Calculations on the elementary step Al(CH2CHCH2)I2* + * → AlI2* + CH2CHCH2* on Al-terminated NiAl(100) with harmonic transition-state theory on r²SCAN+rVV10//rev-vdW-DF2 (remark: the same calculation in rev-vdW-DF2 missed its lab check on barriers) yield a log10 of the forward rate constant in s⁻¹ (200 °C) of 8.1, a log10 of the forward rate constant in s⁻¹ (300 °C) of 8.9, a log10 of the forward rate constant in s⁻¹ (400 °C) of 9.4 and a log10 of the reaction probability per collision from the gas (300 °C) of 0.0.
With harmonic transition-state theory on r²SCAN+rVV10//rev-vdW-DF2, we obtain for MoO2F2* → MoO2F* + F* on Mo(110) with 10.7 × 10¹⁴ F atoms/cm² present beforehand (slab cell with a surface area of 1.12 nm²) (remark: the same calculation in rev-vdW-DF2 missed its lab check on clean surfaces' barriers; the layer rearranges into a higher form than its reference, and a lower one may exist; the layer has a lower arrangement that the search missed; the saddle has no imaginary mode on a rigid slab; an earlier saddle may be higher; may be too fast, as any rise to the separated fragments isn't counted) a log10 of the forward rate constant in s⁻¹ (200 °C) of 12.9, a log10 of the forward rate constant in s⁻¹ (300 °C) of 12.8 and a log10 of the forward rate constant in s⁻¹ (400 °C) of 12.8.
With harmonic transition-state theory on RPBE//rev-vdW-DF2, we obtain for cyclo[CCHCHCHCHCH]* → cyclo[CCCHCHCHCH]* + H* on Rh(100) a log10 of the forward rate constant in s⁻¹ (200 °C) of 10.3, a log10 of the forward rate constant in s⁻¹ (300 °C) of 10.8, a log10 of the forward rate constant in s⁻¹ (400 °C) of 11.2 and a log10 of the backward rate constant in s⁻¹ (300 °C, per site at unit coverages) of 7.9.
Calculations on (CH3)2NNH2(ads) → N(CH3)2(ads) + NH2(ads) on Cl-covered Ru(0001), initial Cl coverage 5.9 atoms nm⁻² (slab cell with a surface area of 1.02 nm²) with harmonic transition-state theory on r²SCAN+rVV10//rev-vdW-DF2 (remark: the same calculation in rev-vdW-DF2 missed its lab check on clean surfaces' barriers; may be too fast, as any rise to the separated fragments isn't counted) yield a log10 of the forward rate constant in s⁻¹ (200 °C) of 5.8, a log10 of the forward rate constant in s⁻¹ (300 °C) of 6.9 and a log10 of the forward rate constant in s⁻¹ (400 °C) of 7.7.
Calculations on the reaction SiClN(C(CH3)(NCH(CH3)2))(CH(CH3)2)* → SiN(C(CH3)(NCH(CH3)2))(CH(CH3)2)* + Cl* on Co/Si-terminated CoSi2(110) with harmonic transition-state theory on optB88-vdW//rev-vdW-DF2 (remark: the same calculation in rev-vdW-DF2 missed its lab check on barriers; an earlier saddle may be higher; no saddle was found on the path) yield a log10 of the forward rate constant in s⁻¹ (200 °C) of 7.5, a log10 of the forward rate constant in s⁻¹ (300 °C) of 8.7, a log10 of the forward rate constant in s⁻¹ (400 °C) of 9.5 and a log10 of the backward rate constant in s⁻¹ (300 °C, per site at unit coverages) of 4.6.
With harmonic transition-state theory on optB88-vdW//rev-vdW-DF2, we obtain for CF2C(O)CHC(CF3)O* → CF3C(O)CHC(CF)O* + F*, Al/Cu-terminated η2-CuAl(001), axes b < c < a (remark: the same calculation in rev-vdW-DF2 missed its lab check on barriers; no saddle, as the path falls straight to the products) a log10 of the forward rate constant in s⁻¹ (200 °C) of 12.5, a log10 of the forward rate constant in s⁻¹ (300 °C) of 12.6, a log10 of the forward rate constant in s⁻¹ (400 °C) of 12.6 and a log10 of the backward rate constant in s⁻¹ (300 °C, per site at unit coverages) of -5.2.
With harmonic transition-state theory on RPBE//rev-vdW-DF2, we obtain for the reaction chd* → cyclo[CH2CHCHCHCHCH]* + H* on Ir(100) (chd: 1,3-cyclohexadiene) a log10 of the forward rate constant in s⁻¹ (200 °C) of 11.3, a log10 of the forward rate constant in s⁻¹ (300 °C) of 11.6, a log10 of the forward rate constant in s⁻¹ (400 °C) of 11.8, a log10 of the backward rate constant in s⁻¹ (300 °C, per site at unit coverages) of 4.1 and a log10 of the reaction probability per collision from the gas (300 °C) of 0.0.
With harmonic transition-state theory on r²SCAN+rVV10//rev-vdW-DF2, we obtain for the reaction AlH(CH3)2* → Al(CH3)2* + H* on Al-terminated RuAl(100) precovered with 3.1 (Cp) per nm² (1.61 nm² cell) (remark: the same calculation in rev-vdW-DF2 missed its lab check on clean surfaces' barriers; an adsorbed state may be short-lived) a log10 of the forward rate constant in s⁻¹ (200 °C) of 3.2, a log10 of the forward rate constant in s⁻¹ (300 °C) of 4.7, a log10 of the forward rate constant in s⁻¹ (400 °C) of 5.8 and a log10 of the backward rate constant in s⁻¹ (300 °C, per site at unit coverages) of 4.0.
Calculations on the formation of SiIOCH(CH3)2* and an adsorbed iodine atom from SiI2OCH(CH3)2* on silicon-terminated C49-type TiSi2(021) (Miller indices for a < c < b) with harmonic transition-state theory on r²SCAN+rVV10//rev-vdW-DF2 (remark: the same calculation in rev-vdW-DF2 missed its lab check on barriers; the saddle is mainly another motion than the bond's breaking) yield a log10 of the forward rate constant in s⁻¹ (200 °C) of 10.4, a log10 of the forward rate constant in s⁻¹ (300 °C) of 10.7, a log10 of the forward rate constant in s⁻¹ (400 °C) of 10.9 and a log10 of the backward rate constant in s⁻¹ (300 °C, per site at unit coverages) of 3.2.
Calculations on the reaction Ta(N(CH3)2)5(NH2)* + H* → Ta(N(CH3)2)4(NH2)* + HN(CH3)2* on N-terminated ε-TaN(10-11) with harmonic transition-state theory on RPBE//rev-vdW-DF2 (remark: only an estimate, as no saddle converged) yield a log10 of the forward rate constant in s⁻¹ (200 °C, per site at unit coverages) of 13.0, a log10 of the forward rate constant in s⁻¹ (300 °C, per site at unit coverages) of 13.1, a log10 of the forward rate constant in s⁻¹ (400 °C, per site at unit coverages) of 13.1 and a log10 of the backward rate constant in s⁻¹ (300 °C, per site at unit coverages) of -6.7.
With harmonic transition-state theory on optB88-vdW//rev-vdW-DF2, we obtain for CHCCH(ads) → CHC(ads) + CH(ads) on mixed-terminated (Hf/N) HfN(100) (remark: the same calculation in rev-vdW-DF2 missed its lab check on barriers; the saddle is mainly another motion than the bond's breaking) a log10 of the forward rate constant in s⁻¹ (200 °C) of -10.6, a log10 of the forward rate constant in s⁻¹ (300 °C) of -6.5, a log10 of the forward rate constant in s⁻¹ (400 °C) of -3.6 and a log10 of the backward rate constant in s⁻¹ (300 °C, per site at unit coverages) of 5.5.
With harmonic transition-state theory on optB88-vdW//rev-vdW-DF2, we obtain for SiH2CH3(ads) → SiHCH3(ads) + H(ads) on Ti5Si3(0001) with mixed Si/Ti termination (remark: the same calculation in rev-vdW-DF2 missed its lab check on barriers; the program warned about an electronic state) a log10 of the forward rate constant in s⁻¹ (200 °C) of 5.9, a log10 of the forward rate constant in s⁻¹ (300 °C) of 7.1, a log10 of the forward rate constant in s⁻¹ (400 °C) of 8.0 and a log10 of the backward rate constant in s⁻¹ (300 °C, per site at unit coverages) of 2.5.
With harmonic transition-state theory on r²SCAN+rVV10//rev-vdW-DF2, we obtain for OC(O)CHC(O)O* dissociation to OC(O)CC(O)O* + H* at the (111) surface of platinum (remark: the same calculation in rev-vdW-DF2 missed its lab check on barriers) a log10 of the forward rate constant in s⁻¹ (200 °C) of 5.4, a log10 of the forward rate constant in s⁻¹ (300 °C) of 6.8, a log10 of the forward rate constant in s⁻¹ (400 °C) of 7.9 and a log10 of the backward rate constant in s⁻¹ (300 °C, per site at unit coverages) of 6.3.
With harmonic transition-state theory on rev-vdW-DF2, we obtain for the reaction Zr(CH3O)(MeCp)2(CH3)* + H* → Zr(MeCp)2(CH3)* + CH3OH* on Al-terminated D023-ZrAl3(110) (remark: this method missed its lab check on barriers; the saddle is only one stage's, and another may be higher; the barrier may be too low, as DFT didn't follow the whole path; DFT didn't follow the whole path) a log10 of the forward rate constant in s⁻¹ (200 °C, per site at unit coverages) of -11.9, a log10 of the forward rate constant in s⁻¹ (300 °C, per site at unit coverages) of -7.4, a log10 of the forward rate constant in s⁻¹ (400 °C, per site at unit coverages) of -4.2 and a log10 of the backward rate constant in s⁻¹ (300 °C, per site at unit coverages) of -1.0.
With harmonic transition-state theory on r²SCAN+rVV10//rev-vdW-DF2, we obtain for the reaction NH3(a) + F(a) → NH2(a) + HF(a) on Ni/Si-terminated (010) NiSi (axis setting b < a < c) (remark: the same calculation in rev-vdW-DF2 missed its lab check on barriers) a log10 of the forward rate constant in s⁻¹ (200 °C, per site at unit coverages) of -4.0, a log10 of the forward rate constant in s⁻¹ (300 °C, per site at unit coverages) of -0.6, a log10 of the forward rate constant in s⁻¹ (400 °C, per site at unit coverages) of 1.8 and a log10 of the backward rate constant in s⁻¹ (300 °C, per site at unit coverages) of 12.6.
Calculations on the reaction WO2Cl2* → WO2Cl* + Cl* on Si-terminated tetragonal WSi2(112) precovered with 7.2 H per nm² (1.24 nm² cell) with harmonic transition-state theory on optB88-vdW//rev-vdW-DF2 (remark: the same calculation in rev-vdW-DF2 missed its lab check on clean surfaces' barriers; the layer rearranges into a higher form than its reference, and a lower one may exist; the saddle has no imaginary mode on a rigid slab; may be too fast, as any rise to the separated fragments isn't counted) yield a log10 of the forward rate constant in s⁻¹ (200 °C) of 5.5, a log10 of the forward rate constant in s⁻¹ (300 °C) of 6.8 and a log10 of the forward rate constant in s⁻¹ (400 °C) of 7.7.